Crystal & Symmetry & Case & Theory & Remark & Result \\
\hline
Ag1 Au6 Zr1 & C2/m, no. 12 & neutral V_Zr, supercell of 32 atoms & HISS & - & N(E) within ~0.4 eV of E_F 0.314 states/eV per atom \\
S2 Se4 Sn3 & - & neutral Sn_Se (site 2 of 2) in a sheet, supercell of 27 atoms & DFT-PBEsol & - & z_max − z_min of the atomic positions 4.062 Å; mean radial displacement of the defect's first coordination shell (positive outward) 0.122 Å; greatest distance moved by any host atom 0.725 Å \\
As1 Pb1 Rb1 & P63mc, no. 186 & neutral V_Pb, supercell of 24 atoms & DFT-PBEsol & doubtful: the moment doesn't fit the electron count, so bands are partly filled on this k-mesh & net magnetic moment of the simulation cell (spin only) 0.878 μ_B; largest on-site spin moment 0.188 μ_B \\
Ca1 Pb2 Sr1 Te4 & P2/m, no. 10 & Bi_Pb (site 1 of 2), 1 in every 8 substituted & r²SCAN+rVV10 & - & net magnetic moment of the simulation cell (spin only) 1 μ_B; largest on-site spin moment 0.469 μ_B \\
Ca1 Ge2 Ir1 Mn1 & I-4m2, no. 119 & (1 0 0) slab, 8.0 Å thin film & v2-sregTM & - & N(E) within ~0.2 eV of E_F 0.483 states/eV per atom; spin polarization near the Fermi level 10.74 %; largest on-site spin moment 3.447 μ_B \\
PdP2S6 & C2 & - & r²SCAN+D3(BJ) & doubtful & reciprocal of the direction-averaged inverse hole effective mass 0.956 m₀ \\
As2 Ca1 Cu2 & P4/nmm, no. 129 & (1 0 0) slab, 8.2 Å thin film & r²SCAN+SOC & - & N(E) within ~0.2 eV of E_F 0.495 states/eV per atom \\
Al3 Ge1 Nb1 O14 Si1 Sr3 & P3, no. 143 & - & DFT-r2SCAN & doubtful & electron effective mass m* 2.55 m₀ \\
Au1 Br6 K1 & P-1, no. 2 & neutral V_Br (3-fold site), 32-atom cell, μ_i = μ_i(pure element) & PET-OMat-S (machine-learned potential) & doubtful: it relaxed to a cell whose proportions differ from the given one's by over 8% & defect formation enthalpy ΔH_f 1.25 eV \\
Al1 Ga3 In4 Sb8 & Pm, no. 6 & Zn_Ga (site 1 of 3), 1 in every 6 substituted & DFT-HSE06 & doubtful: it includes the strain energy of another functional's geometry & substitutional energy 0.51 eV \\
Rh2WO6 & P42/mnm & Cr substituting for W, 1 in 4 & MS0 & - & N(E) within ~0.4 eV of E_F 0.205 states/eV per atom; net magnetic moment of the simulation cell (spin only) 0.000 μ_B; largest on-site spin moment 2.296 μ_B \\
Al1 N2 Sc1 & P2/m, no. 10 & neutral V_Sc (site 1 of 2), 24-atom cell, μ_i = μ_i(pure element) & r²SCAN-L & doubtful: it includes the strain energy of another functional's geometry & defect formation enthalpy ΔH_f 8.51 eV \\
MgAg2SnS4 & P-42m & Pb substituting for Ag, 1 in 8 & DFT-PBEsol & - & substitutional energy 0.47 eV \\
Hf3 N8 Ti1 Zr4 & R-3m, no. 166 & - & DFT-r2SCAN & - & N(E) within ~0.4 eV of E_F 0.332 states/eV per atom \\
kesterite Cu2ZnSnSe4 & I-4 & Nb substituting for Cu (site 1 of 2), 1 in 10 & r²SCAN+D3(BJ)-ATM & doubtful: the moment doesn't fit the electron count, so bands are partly filled on this k-mesh & net magnetic moment of the simulation cell (spin only) 0.963 μ_B; largest on-site spin moment 0.814 μ_B \\
Ag3 Sb1 Te4 & Pmn21, no. 31 & Hf_Sb, 1 in every 4 substituted & DFT-r2SCAN & - & lattice parameter a 8.972 Å; cell length b 7.826 Å; unit-cell parameter c 7.521 Å; average distance from the dopant site to its 4 nearest neighbors 2.738 Å; ΔV/V (per-atom volumes) -0.519 % \\
As1 In3 S2 & Immm, no. 71 & (1 0 0) slab, 7.9 Å thin film & DFT-HSE06 & doubtful: it includes the strain energy of another functional's geometry & surface energy γ 0.31 J m-2 \\
Li1 S2 Sn1 & R-3m, no. 166 & (10-10) slab, 4.3 Å thin film & DFT-PBEsol & doubtful: a label or description may not fit the structure that was computed & E_vac − E_CBM 4.75 eV \\
In1 Pd2 Sr1 & P63/mmc, no. 194 & (10-10) slab, 11.9 Å thin film & LDA (VWN) & doubtful: it includes the strain energy of another functional's geometry & surface energy γ 1.27 J m-2 \\
Sr5Bi2O2 & P4/mmm & Na substituting for Sr (14-fold site), 1 in 20 & DFT-PBEsol & - & substitutional energy 1.98 eV \\
Sr2PtH6 & Cmce & - & DFT-HSE06 & - & calculated band gap E_g 2.15 eV \\
Cu2 In2 S6 Si1 & Cc, no. 9 & - & DFT-r2SCAN & - & calculated largest spacing between adjacent energy levels near the Fermi level 0.777 eV; calculated energy of the lowest unoccupied state relative to the highest occupied state 0.777 eV \\
Ag7Cu & Cmmm & - & PET-OMat-S (machine-learned potential) & - & volume 17.1 Å³ per atom \\
Cu2ZnSiSe4 & Pmn21 & Ge substituting for Zn, 1 in 4 & DFT (LDA) & doubtful: it includes the strain energy of another functional's geometry & substitutional energy 1.59 eV \\